Formula  Case  Method  Remark  Bader charge of that N [e]
nitrogen substituting for oxygen in amorphous InGaZnO$_4$ with a low density of 5.24 g/cm³  in the 0 charge state, N bonding to Ga, Ga and Zn at 1.89, 1.89 and 1.99 Å, respectively  r²SCAN  a learned potential made the glass  -1.16
N on O's site in amorphous In-Ga oxide (In:Ga = 3:1)  charge 0, with N bonded to Ga at 1.91 Å, In at 2.07 Å, In at 2.08 Å  r²SCAN  a learned potential made the glass  -1.12
a-InGaZnO (In:Ga:Zn = 3:2:1) with one O atom replaced by N  charge 0, with N bonded to Ga at 1.91 Å, Ga at 1.94 Å, In at 2.22 Å, In at 2.36 Å  r²SCAN  a learned potential made the glass  -1.26
amorphous gallium zinc oxide (2:1 Ga:Zn) with one O replaced by N  defect charge 0, three N–Ga bonds of 1.92, 1.93 and 1.95 Å  r²SCAN  a learned potential made the glass  -1.17
a-InGaZnO (In:Ga:Zn = 2:1:1) with one O atom replaced by N  charge 0, with N bonded to Ga at 1.90 Å, Ga at 1.91 Å, Ga at 1.96 Å, Zn at 2.39 Å  r²SCAN  a learned potential made the glass  -1.24